## tetragonal AlRu2Ti3 in No. 123
HSE06 results
elastic constant C33: 245.1 GPa
elastic constant C44: 115.9 GPa
ν_H: 0.284
longitudinal acoustic velocity (polycrystalline average): 6.803 km/s
polycrystalline transverse sound velocity: 3.737 km/s
Debye temperature from elastic constants: 506.4 K

## trigonal GaB2NSb2 in No. 156
PBEsol results
elastic constant C33: 245.0 GPa
elastic constant C44: 56.56 GPa
ν_H: 0.231
longitudinal acoustic velocity (polycrystalline average): 5.672 km/s
polycrystalline transverse sound velocity: 3.357 km/s
Debye temperature from elastic constants: 438.9 K

## trigonal Ge3SSe5 in No. 157
r²SCAN+D3(BJ) results
elastic constant C33: 31.75 GPa
elastic constant C44: 9.26 GPa
ν_H: 0.249

## rhombohedral Sn2SBr2 in No. 166
LDA results
elastic constant C33: 46.40 GPa
elastic constant C44: 19.68 GPa
ν_H: 0.299

## KVSe2 in P63/mmc, on the lattice of KNbSe2
SG4 results
elastic constant C33: 107.3 GPa
elastic constant C44: 30.10 GPa
ν_H: 0.201
longitudinal acoustic velocity (polycrystalline average): 4.381 km/s
polycrystalline transverse sound velocity: 2.679 km/s
Debye temperature from elastic constants: 313.7 K

## rhombohedral zirconium nitride bromide in No. 166
rev-vdW-DF2 results
elastic constant C33: 44.65 GPa
elastic constant C44: 8.58 GPa
ν_H: 0.301

## tetragonal AlCuMg2S4 in No. 121, with the lattice vectors of Mg2CuAlSe4
r2SCAN results
elastic constant C33: 63.38 GPa
elastic constant C44: 27.33 GPa
ν_H: 0.234
longitudinal acoustic velocity (polycrystalline average): 5.115 km/s
polycrystalline transverse sound velocity: 3.014 km/s
Debye temperature from elastic constants: 345.5 K

## tetragonal Al4GaCo5 in No. 123
PBEsol results
elastic constant C33: 303.7 GPa
elastic constant C44: 147.3 GPa
ν_H: 0.255
longitudinal acoustic velocity (polycrystalline average): 7.083 km/s
polycrystalline transverse sound velocity: 4.063 km/s
Debye temperature from elastic constants: 599.1 K

## tetragonal PbBaO2 in No. 123, with the lattice vectors of BaCaO2
r2SCAN results
elastic constant C33: 223.6 GPa
elastic constant C44: 32.16 GPa
ν_H: 0.335
longitudinal acoustic velocity (polycrystalline average): 4.549 km/s
polycrystalline transverse sound velocity: 2.266 km/s
Debye temperature from elastic constants: 288.6 K

## tetragonal Al2AgTe4 in No. 111
r2SCAN results
elastic constant C33: 45.11 GPa
elastic constant C44: 15.23 GPa
ν_H: 0.329
longitudinal acoustic velocity (polycrystalline average): 3.113 km/s
polycrystalline transverse sound velocity: 1.572 km/s
Debye temperature from elastic constants: 165.3 K

## hexagonal HfTi2C in No. 194
PBEsol results
elastic constant C33: 223.4 GPa
elastic constant C44: 49.35 GPa
ν_H: 0.288
longitudinal acoustic velocity (polycrystalline average): 5.369 km/s
polycrystalline transverse sound velocity: 2.927 km/s
Debye temperature from elastic constants: 395.0 K

## tetragonal Nb3Ta2 in No. 139
r2SCAN results
elastic constant C33: 266.3 GPa
elastic constant C44: 37.88 GPa
ν_H: 0.385
longitudinal acoustic velocity (polycrystalline average): 4.586 km/s
polycrystalline transverse sound velocity: 1.983 km/s
Debye temperature from elastic constants: 254.3 K
measured: Nb0.6Ta0.4 (alloy, Im-3m): Debye temperature 260 K

## Fe2Al2Si in P-3m1
HSE06 results
elastic constant C33: 320.1 GPa
elastic constant C44: 88.43 GPa
ν_H: 0.303
longitudinal acoustic velocity (polycrystalline average): 7.541 km/s
polycrystalline transverse sound velocity: 4.007 km/s
Debye temperature from elastic constants: 571.7 K

## tetragonal Cu2LiSc2 in No. 139
PBEsol results
elastic constant C33: 62.89 GPa
elastic constant C44: 43.46 GPa
ν_H: 0.259
longitudinal acoustic velocity (polycrystalline average): 4.775 km/s
polycrystalline transverse sound velocity: 2.723 km/s
Debye temperature from elastic constants: 350.3 K

## trigonal SnSb4Se7 in No. 164
r²SCAN+rVV10 results
elastic constant C33: 42.15 GPa
elastic constant C44: 23.20 GPa
ν_H: 0.245

## hexagonal Al2GaC in No. 194
r2SCAN results
elastic constant C33: 253.8 GPa
elastic constant C44: 21.57 GPa
ν_H: 0.288

## ScGaF6 in R-3
PBEsol results
elastic constant C33: 81.08 GPa
elastic constant C44: 40.49 GPa
ν_H: -0.077
longitudinal acoustic velocity (polycrystalline average): 4.079 km/s
polycrystalline transverse sound velocity: 2.985 km/s
Debye temperature from elastic constants: 398.4 K

## tetragonal HgK2GeSe4 in No. 121
PBEsol results
elastic constant C33: 68.01 GPa
elastic constant C44: 6.74 GPa
ν_H: 0.296
longitudinal acoustic velocity (polycrystalline average): 2.707 km/s
polycrystalline transverse sound velocity: 1.458 km/s
Debye temperature from elastic constants: 161.4 K

## trigonal Sn2TaTi3 in No. 164
PBEsol results
elastic constant C33: 246.5 GPa
elastic constant C44: 53.19 GPa
ν_H: 0.322
longitudinal acoustic velocity (polycrystalline average): 4.925 km/s
polycrystalline transverse sound velocity: 2.524 km/s
Debye temperature from elastic constants: 323.1 K

## trigonal Al3CuNi2 in No. 156, with the lattice vectors of Ni2AgAl3
r2SCAN results
elastic constant C33: 214.7 GPa
elastic constant C44: 44.05 GPa
ν_H: 0.297
longitudinal acoustic velocity (polycrystalline average): 5.404 km/s
polycrystalline transverse sound velocity: 2.901 km/s
Debye temperature from elastic constants: 402.2 K

## Ta2V2Si4As3P in I4mm
PBEsol results
elastic constant C33: 365.3 GPa
elastic constant C44: 86.84 GPa
ν_H: 0.235
longitudinal acoustic velocity (polycrystalline average): 6.367 km/s
polycrystalline transverse sound velocity: 3.747 km/s
Debye temperature from elastic constants: 505.1 K

## HfPd9Si2 in P4/mmm
r2SCAN results
elastic constant C33: 265.1 GPa
elastic constant C44: 91.45 GPa
ν_H: 0.329
longitudinal acoustic velocity (polycrystalline average): 5.100 km/s
polycrystalline transverse sound velocity: 2.575 km/s
Debye temperature from elastic constants: 350.7 K

## LuF3 in P63/m
PBEsol results
elastic constant C33: 186.4 GPa
elastic constant C44: 56.55 GPa
ν_H: 0.283
longitudinal acoustic velocity (polycrystalline average): 4.228 km/s
polycrystalline transverse sound velocity: 2.328 km/s
Debye temperature from elastic constants: 332.4 K

## rhombohedral potassium hexafluorobismuthate(V) in No. 148
HISS results
elastic constant C33: 18.55 GPa
elastic constant C44: 5.57 GPa
ν_H: 0.299
longitudinal acoustic velocity (polycrystalline average): 2.099 km/s
polycrystalline transverse sound velocity: 1.123 km/s
Debye temperature from elastic constants: 146.3 K